DFT results

* hexagonal vanadium diboride, crystal structure from r2SCAN: DFT (PBEsol) Fermi velocity averaged over the Fermi surface 5.42 ×10⁵ m/s
* D022 tantalum trialuminide, crystal structure from r2SCAN: r2SCAN meta-GGA Fermi velocity averaged over the Fermi surface 4.57 ×10⁵ m/s
* L12 Zr3Al, crystal structure from r2SCAN: r2SCAN meta-GGA Fermi velocity averaged over the Fermi surface 4.16 ×10⁵ m/s
* γ-Nb4N3, crystal structure from r2SCAN: r2SCAN meta-GGA Fermi velocity averaged over the Fermi surface 6.58 ×10⁵ m/s
* hcp osmium, crystal structure from r2SCAN: DFT (PBEsol) Fermi velocity averaged over the Fermi surface 8.18 ×10⁵ m/s
* YPdZn (Pnma), r²SCAN meta-GGA geometry, axes labelled c, a, b from longest to shortest: r2SCAN meta-GGA Fermi velocity averaged over the Fermi surface 5.49 ×10⁵ m/s
* LaCu4P3 (P4/nmm), crystal structure from r2SCAN: HSE06 hybrid DFT Fermi velocity averaged over the Fermi surface 6.88 ×10⁵ m/s
* YCoIn5 (P4/mmm), crystal structure from r2SCAN: r2SCAN meta-GGA Fermi velocity averaged over the Fermi surface 7.42 ×10⁵ m/s
* KHg (P-1), r2SCAN-optimized geometry with lattice parameters a < b < c: LAK Fermi velocity averaged over the Fermi surface 5.39 ×10⁵ m/s
* YIrSn (Pnma), r2SCAN structure, axes b < a < c: DFT (PBEsol) Fermi velocity averaged over the Fermi surface 5.09 ×10⁵ m/s
* BaPtCd2 (Cmcm), r2SCAN structure, axes a < c < b: HSE06 hybrid DFT Fermi velocity averaged over the Fermi surface 6.87 ×10⁵ m/s
* FeSi-type PtAl, crystal structure from r2SCAN: r²SCAN+SOC Fermi velocity averaged over the Fermi surface 5.44 ×10⁵ m/s
* skutterudite nickel triphosphide, crystal structure from r2SCAN: HSE06 hybrid DFT Fermi velocity averaged over the Fermi surface 3.80 ×10⁵ m/s
* ScNiSn (P-62m), crystal structure from r2SCAN: HSE06 hybrid DFT Fermi velocity averaged over the Fermi surface 6.37 ×10⁵ m/s
* Li2Ca2Ta3O10 (I4/mmm), r2SCAN structure: LAK Fermi velocity averaged over the Fermi surface 5.74 ×10⁵ m/s
* SrPb (Cmcm), DFT-r2SCAN optimised structure, c0 < a0 < b0: DFT (PBEsol) Fermi velocity averaged over the Fermi surface 5.80 ×10⁵ m/s
* δ-tantalum nitride, crystal structure from r2SCAN: HSE06 hybrid DFT (remark: the lattice has imaginary phonons at 295 K in one or more functionals) Fermi velocity averaged over the Fermi surface 13.0 ×10⁵ m/s
* ScGe2 (Cmcm), r2SCAN structure, axes c < a < b: r2SCAN meta-GGA Fermi velocity averaged over the Fermi surface 8.20 ×10⁵ m/s
* ScRu6P4 (P-6m2), crystal structure from r2SCAN: HSE06 hybrid DFT Fermi velocity averaged over the Fermi surface 4.72 ×10⁵ m/s
* Ir4Si5 (P21/m), r²SCAN meta-GGA geometry, axes labelled c, a, b from longest to shortest: r²SCAN+SOC Fermi velocity averaged over the Fermi surface 7.05 ×10⁵ m/s
* TaCr2 (Fd-3m), r2SCAN structure: r²SCAN+SOC Fermi velocity averaged over the Fermi surface 3.40 ×10⁵ m/s
* rammelsbergite (nickel diarsenide) (Pnnm), DFT-r2SCAN optimised structure, c0 < a0 < b0: DFT (PBEsol) Fermi velocity averaged over the Fermi surface 5.59 ×10⁵ m/s
* BaCu8As4 (I4/m), r2SCAN structure: r²SCAN+SOC Fermi velocity averaged over the Fermi surface 4.95 ×10⁵ m/s
* LaRuSi (P4/nmm), crystal structure from r2SCAN: r2SCAN meta-GGA Fermi velocity averaged over the Fermi surface 3.90 ×10⁵ m/s
* BaCu2P4 (Fddd), r2SCAN-optimized geometry with lattice parameters a < b < c: r2SCAN meta-GGA Fermi velocity averaged over the Fermi surface 4.14 ×10⁵ m/s
* PdBi2 (I4/mmm), r2SCAN structure: DFT (PBEsol) (remark: without dispersion, so weakly bound layers or chains may lie too far apart; the lattice has imaginary phonons at 295 K in one or more functionals) Fermi velocity averaged over the Fermi surface 9.75 ×10⁵ m/s
* YCo2Si2 (I4/mmm), crystal structure from r2SCAN: r2SCAN meta-GGA Fermi velocity averaged over the Fermi surface 5.08 ×10⁵ m/s
* PtPb (P63/mmc), r2SCAN structure: DFT (PBEsol) Fermi velocity averaged over the Fermi surface 8.98 ×10⁵ m/s
* HfAg (P4/nmm), crystal structure from r2SCAN: LAK Fermi velocity averaged over the Fermi surface 5.52 ×10⁵ m/s
* Heusler ScCu2Ga (Fm-3m), crystal structure from r2SCAN: HSE06 hybrid DFT Fermi velocity averaged over the Fermi surface 7.91 ×10⁵ m/s
* B32 lithium aluminide, crystal structure from r2SCAN: LAK Fermi velocity averaged over the Fermi surface 5.18 ×10⁵ m/s
* LaRh3Si2 (P6/mmm), crystal structure from r2SCAN: DFT (PBEsol) Fermi velocity averaged over the Fermi surface 7.81 ×10⁵ m/s